| Crystal | Symmetry | Method | Remark | Highest zone-center phonon frequency [cm⁻¹] |
|---|---|---|---|---|
| Ti-Cu-Al compound TiCuAl$_{2}$ | #123 | HISS | without LO-TO splitting | 387 |